Simulation summary

The (100) facet of PdNi4Cu4 (No. 139) (7.6 Å thick film) was studied in PBEsol+SOC, where its N(E) within ~0.2 eV of EF equals 1.174 states/eV per atom, its maximum local spin moment equals 0.634 μ_B and its magnitude of the largest atomic orbital magnetic moment equals 0.067 μ_B.
The (101) facet of W3RuIr2 (No. 123) (5.4 Å thick film) was studied in HSE12s, where its N(E) within ~0.2 eV of EF equals 0.630 states/eV per atom.
PtPdAgB (No. 160) was studied in r2SCAN meta-GGA, where its N(E) within ~0.2 eV of EF equals 0.209 states/eV per atom and its average Fermi velocity equals 7.794 10⁵ m/s.
Sc3Au2Cu (P4/mmm) was studied in r2SCAN meta-GGA, where its N(E) within ~0.2 eV of EF equals 0.637 states/eV per atom.
The (001) surface of RhPt2 (I41/amd) (5.8 Å film) was studied in DFT (PBEsol), where its N(E) within ~0.2 eV of EF equals 1.963 states/eV per atom.
An atomically thin sheet of HfZr2Se3Te3 (No. 8) (2 monolayers) was studied in mBEEF, where its N(E) within ~0.2 eV of EF equals 0.153 states/eV per atom.
Zr3GeO (No. 63) was studied in DFT-LDA, where its N(E) within ~0.2 eV of EF equals 0.412 states/eV per atom.
The (110) facet of MoMn2Al (No. 225) (4.1 Å thick film) was studied in PBEsol+SOC (remark: doubtful), where its N(E) within ~0.2 eV of EF equals 1.093 states/eV per atom, its maximum local spin moment equals 3.055 μ_B and its magnitude of the largest atomic orbital magnetic moment equals 0.017 μ_B.
Within DFT (PBEsol), alpha-WB (I41/amd) is found to have a N(E) within ~0.2 eV of EF of 0.305 states/eV per atom.
Within r2SCAN meta-GGA, the (10-10) surface of YSc2S3 (P-3m1) (6.4 Å film) is found to have a N(E) within ~0.2 eV of EF of 0.735 states/eV per atom.
The (100) facet of Sr2NiH5 (No. 107) (5.2 Å thick film) was studied in HSE06 hybrid DFT, where its N(E) within ~0.2 eV of EF equals 0.338 states/eV per atom.
A slab cut parallel to the (0001) plane of La2Pd6P (roughly 11 angstroms thick, using the ordered phase's crystallographic axes) was studied in DFT (PBEsol), where its N(E) within ~0.2 eV of EF equals 0.417 states/eV per atom.